When the reaction In(dmae)2* + F* → In vacancy + InF(dmae)2(g) (dmae = 2-dimethylaminoethoxide) at a top In atom (originally bonded to 6 F) on InF3 surface with (01-12) orientation (simulation cell with a 1.17 nm² cross-section parallel to the surface) is calculated with rev-vdW-DF2//r2SCAN+rVV10 (remark: not checked against measurements), the energy to desorb the etch product is 4.28 eV. We ran r2SCAN+rVV10 on the reaction MgCl2(CH3CN)* + 2 H* (on O) → Mg vacancy holding 2 H + MgCl2(CH3CN)(g) at a top Mg atom (originally bonded to 5 O) on clean MgO(100) surface (simulation cell with a 1.41 nm² cross-section parallel to the surface) (remark: not checked against measurements; a state may be metastable) and found that its energy to desorb the etch product is 2.73 eV. When the reaction Ga(NH3)2* + 3 F* → Ga vacancy + GaF3(NH3)2(g) at a top Ga atom (originally bonded to 5 F) on amorphous-phase GaF3 (simulation cell with a 1.39 nm² cross-section parallel to the surface) is calculated with RPBE//r2SCAN+rVV10 (remark: not checked against measurements; one site of one small amorphous model), the energy to desorb the etch product is 1.40 eV. When the reaction La(OiPr)* + 2 Cl* → La vacancy + LaCl2(OiPr)(g) at a top La atom (originally bonded to 8 Cl) on LaCl3 surface with (10-10) orientation (simulation cell with a 1.96 nm² cross-section parallel to the surface) is calculated with r2SCAN+rVV10 (remark: not checked against measurements), the energy to desorb the etch product is 4.99 eV. When the reaction Hf(CNCH3)* + 4 Cl* → Hf vacancy + HfCl4(CNCH3)(g) at a top Hf atom (originally bonded to 4 O and 3 Cl) on Cl-terminated (-111) surface of monoclinic HfO2 with 9.2 Cl atoms per nm² (simulation cell with a 1.31 nm² cross-section parallel to the surface) is calculated with HSE06-D3(BJ)//r2SCAN+rVV10 (remark: not checked against measurements; includes the strain of a crowded layer; may include a rearrangement of the surface), the energy to desorb the etch product is 2.36 eV. We ran rev-vdW-DF2//r2SCAN+rVV10 on the reaction NiCl2(CO)* + 2 H* (on O) → Ni vacancy holding 2 H + NiCl2(CO)(g) at a top Ni atom (originally bonded to 5 O) on clean NiO(100) surface (simulation cell with a 1.38 nm² cross-section parallel to the surface) (remark: not checked against measurements; a state may be metastable; another spin state is close in energy) and found that its energy to desorb the etch product is 3.11 eV. We ran HSE06-D3(BJ)//r2SCAN+rVV10 on the reaction ZrH* + 3 F* → Zr vacancy + ZrHF3(g) at a top Zr atom (originally bonded to 6 F) on amorphous-phase ZrF4 (simulation cell with a 1.39 nm² cross-section parallel to the surface) (remark: not checked against measurements; one site of one small amorphous model) and found that its energy to desorb the etch product is 3.03 eV. When the reaction AlCl3(en)* + 3 H* (on O) → Al vacancy holding 3 H + AlCl3(en)(g) (en = ethylenediamine) at a top Al atom (originally bonded to 3 O) on adsorbate-free α-Al2O3(0001) (simulation cell with a 1.37 nm² cross-section parallel to the surface) is calculated with r2SCAN+rVV10 (remark: not checked against measurements; a state may be metastable), the energy to desorb the etch product is 3.61 eV. We ran RPBE//r2SCAN+rVV10 on the reaction Sn(HCOO)4* → Sn vacancy + Sn(HCOO)4(g) at a top Sn atom (originally bonded to 6 F) on SnF4(001) (1.65 nm² cell) (remark: not checked against measurements; a state may be metastable) and found that its energy to desorb the etch product is 0.49 eV. When the reaction FeCl2(PMe3)* → FeCl2(PMe3)(g) at the added Fe atom (originally bonded to 4 Fe) on Fe(110) with an adatom (1.44 nm² cell) is calculated with rev-vdW-DF2//r2SCAN+rVV10 (remark: not checked against measurements; a ligand lies nearer to the terrace than to the adatom; a state may be metastable), the energy to desorb the etch product is 3.89 eV. We ran ωB97M-V//r2SCAN+rVV10 on the reaction Zn(tfac)* + F* → Zn vacancy + ZnF(tfac)(g) (tfac = trifluoroacetylacetonate) at a top Zn atom (originally bonded to 5 F) on ZnF2 surface with (110) orientation (simulation cell with a 1.65 nm² cross-section parallel to the surface) (remark: not checked against measurements) and found that its energy to desorb the etch product is 3.77 eV. We ran HSE06-D3(BJ)//r2SCAN+rVV10 on the reaction CoCl* + F* → Co vacancy + CoFCl(g) at a top Co atom (originally bonded to 5 F) on CoF2(110) (1.25 nm² cell) (remark: not checked against measurements) and found that its energy to desorb the etch product is 4.15 eV.